First-principles data

Task: estimate the r2SCAN+rVV10 result for the reaction B-N + CH3OH → B-OCH3 + H-N of one molecule with one B-N bond in a-SiBCN (8 at.% H, Si28B24N54C8H10 supercell) (at one 1.43 Å bond picked as typical, with the attacked B bonded to 2 N and 1 C, and the leaving N to 2 B and 1 Si at angles of 107° and 120° to the bond, at the transition state) (remark: the glass is a bond-switching model; other bonds change too; the highest of 2 saddles; the H passes by way of another atom; the attacked bond doesn't fully break).
Answer: Bader charge on B at the site of attack 2.19 e, Bader effective charge of the departing N atom -2.12 e, AIM charge on the oxygen atom from the reactant molecule -1.39 e and partial charge (Bader) on the transferred H 0.49 e